Calculated properties

With rev-vdW-DF2, we obtain for Al(N(CH3)2)Br adsorbed on Al-terminated D023-ZrAl3(110) (remark: this method missed its lab check) a formation energy referenced to solid Al and gas-phase HBr, CH4, NH3 and H2 of -1.45 eV.

Calculations on Al(CH3)2 adsorbed on Al/Co-terminated CoAl(110) precovered with 14.3 Al per nm² (0.91 nm² cell) with RPBE//rev-vdW-DF2 (remark: the same calculation in rev-vdW-DF2 missed its lab check on clean surfaces; an adsorbed state may be short-lived) yield a ΔEf (vs. Al(s), CH4(g), H2(g)) of 1.20 eV and a shift in adsorption energy vs. the clean surface (positive if weaker) of 0.64 eV.

With optB88-vdW//rev-vdW-DF2, we obtain for atomic H adsorbed on Al/Ir-terminated IrAl(110) precovered with 8.8 CH3 per nm² (1.02 nm² cell) (remark: the same calculation in rev-vdW-DF2 missed its lab check on clean surfaces) an energy of formation from H2(g) of -0.29 eV and a shift in adsorption energy vs. the clean surface (positive if weaker) of 0.28 eV.

Calculations on an As vacancy near the interface of HfO2 on Ga-terminated GaAs(001) (1.8 Å into the GaAs from interface 1, the upper cation-terminated (001) face of GaAs against HfO2, at a site bonded to 4 Ga, Fermi level at the VBM of GaAs, against grey As) with HISS (remark: one site in one model; the defect moves or rebonds away from this site; not converged with the cell's size; not checked against measurements) yield a ΔEf, charge state -3 of 7.03 eV.

Calculations on CH3CH* on Al-terminated Ni2Al3(10-11) with rev-vdW-DF2 (remark: this method missed its lab check) yield a formation energy ΔEf with respect to gaseous CH4 and H2 of 0.91 eV.

With rev-vdW-DF2, we obtain for atomic H on Al–Rh-terminated RhAl(110) in the presence of 11.9 preadsorbed H per nm² (1.01 nm² cell) (remark: this method missed its lab check on clean surfaces) an energy of formation from H2(g) of -0.12 eV and a shift in adsorption energy vs. the clean surface (positive if weaker) of 0.38 eV.

With HISS, we obtain for Zn_Hf near the a-HfO2/a-InGaZnO4 interface (0.5 Å into the amorphous HfO2 from interface 2, at a site bonded to 8 O, Fermi level at the VBM of amorphous InGaZnO4, against hcp Zn and hcp Hf) (remark: one site in one model; not converged with the cell's size; a hybrid's energy for a metal is a doubtful reference; not checked against measurements) a ΔEf, charge state 0 of 9.89 eV.

Calculations on interstitial Si near the interface of Si4O5N2 on Si(001) (0.3 Å into the amorphous Si4O5N2 from interface 1, bonded to 1 N + 3 Si at charge +2, bonded to 1 O + 2 Si at charge -2, Fermi level at the VBM of Si, against Si) with HSE06 (remark: one site in one model; not checked against measurements) yield a ΔEf, charge state 0 of 0.64 eV.

With HSE06+D3(BJ), we obtain for a near-interface V_Mo in a-SiO2/1L MoS2 (3.1 Å into the monolayer MoS2 from interface 2, at a site bonded to 6 S, Fermi level at the VBM of monolayer MoS2, against bcc Mo) (remark: one site in one model; the carrier is trapped on other atoms nearby; a hybrid's energy for a metal is a doubtful reference; not checked against measurements) a ΔEf, charge state -1 of 8.64 eV.

Calculations on interstitial H near the interface of orthorhombic Hf0.5Zr0.5O2(100) on amorphous Al2O3 (0.1 Å into the amorphous Al2O3 from interface 1, bonded to 1 O at charge +1, bonded to 2 Al at charge -1, Fermi level at the VBM of orthorhombic Hf0.5Zr0.5O2, against H2 molecules) with r2SCAN (remark: one site in one model; not checked against measurements) yield a ΔEf, charge state +1 of -2.30 eV.

Calculations on interstitial O near the interfaces of the Hf0.5Zr0.5O2/SiO2 stack on Si(001) (1.7 Å into the amorphous Hf0.5Zr0.5O2 from interface 2, the first interface of SiO2 with Hf0.5Zr0.5O2, bonded to 1 Si + 1 Zr at charge -2, Fermi level at the VBM of Si, against O2 molecules) with HISS (remark: one site in one model; the defect moves or rebonds away from this site; not checked against measurements) yield a ΔEf, charge state -2 of -1.81 eV.

With HSE06, we obtain for a silicon vacancy near the interface of HfO2/SiO2 on the (110) surface of Si (6.5 Å into the Si from interface 4, the lower (110) face of Si against SiO2, at a site bonded to 4 Si, Fermi level at the VBM of Si, against Si) (remark: one site in one model; a nearby site is lower; a lower state of another sort isn't counted; not checked against measurements) a ΔEf, charge state +2 of 4.18 eV, a ΔEf, charge state +1 of 4.01 eV, a ΔEf, charge state -1 of 4.77 eV and a ΔEf, charge state -2 of 5.65 eV.